First-principles data

Compound  Space group  Case  Functional  Result
cubic perovskite TiSrO3  -  -1.5% uniaxial deformation along [001], cell otherwise fixed  DFT-PBEsol  mean distance to the nearest neighbour 2.094 Å; shortest distance from Sr to its first shell of neighbours 2.734 Å; longest distance from Sr to its first shell of neighbours 2.755 Å
MgH4ZnO4  P2/m  +2.4% biaxial strain parallel to (100), zero out-of-plane strain  PBE+D3(BJ)  mean distance to the nearest neighbour 1.206 Å; shortest distance from H to its first shell of neighbours 0.973 Å
TiWSe3Te  -  2D slab, under an in-plane biaxial strain of +1.5%  DFT-PBE  mean distance to the nearest neighbour 2.597 Å; height between the outermost atoms 3.497 Å; shortest distance from W to its first shell of neighbours 2.558 Å; longest distance from W to its first shell of neighbours 2.755 Å
GaAu2BSi2  P-6m2  using the Cu2GaBSi2 cell parameters  DFT-PBEsol  mean distance to the nearest neighbour 2.352 Å; mean distance from the Au site to its 13 nearest neighbours 2.750 Å